Calculated properties

At the rev-vdW-DF2 level, solid Al3(OMe)3Cl6 (molecular crystal, space group P21/c, 4 formula units per primitive cell) shows an average aluminum–chlorine bond length of 2.117 Å, an average aluminum–oxygen bond length of 1.825 Å, a shortest non-bonded Cl...C distance between molecules of 3.31 Å, a shortest non-bonded Cl...H distance between molecules of 2.84 Å, a minimum intermolecular Cl–Cl distance of 3.59 Å and a shortest non-bonded Cl...Al distance between molecules of 3.81 Å.

At the rev-vdW-DF2 level, solid Al2(C6H11O)2Cl4 (C6H11O has SMILES [O-]C1CCCCC1) (molecular crystal, space group P-1, 1 formula unit per primitive cell) shows an average aluminum–chlorine bond length of 2.116 Å, an average aluminum–oxygen bond length of 1.825 Å, a minimum intermolecular H–H distance of 2.23 Å, a shortest non-bonded Cl...H distance between molecules of 2.86 Å, a shortest non-bonded C...H distance between molecules of 2.99 Å and a shortest non-bonded Al...C distance between molecules of 4.04 Å.

According to rev-vdW-DF2, solid Al(C8H20N3)Cl2 (C8H20N3 has SMILES CN(C)CC[N-]CCN(C)C) (molecular crystal, space group P21/c, 4 formula units per primitive cell, hypothetical packing copied from the Ga analogue, an ordered model of a disordered crystal) has an average aluminum–chlorine bond length of 2.207 Å, an average aluminum–nitrogen bond length of 2.042 Å, a minimum intermolecular H–H distance of 2.05 Å, a shortest non-bonded C...H distance between molecules of 2.66 Å and a shortest non-bonded Cl...H distance between molecules of 2.76 Å.

According to rev-vdW-DF2, solid Al(thf)Cl3 (molecular crystal, space group P21, hypothetical packing copied from the Ga analogue) has an average aluminum–chlorine bond length of 2.135 Å, an average aluminum–oxygen bond length of 1.841 Å, a shortest non-bonded Cl...H distance between molecules of 2.72 Å, a shortest non-bonded Cl...C distance between molecules of 3.61 Å, a shortest non-bonded Cl...O distance between molecules of 3.39 Å and a shortest non-bonded Cl...Al distance between molecules of 4.03 Å.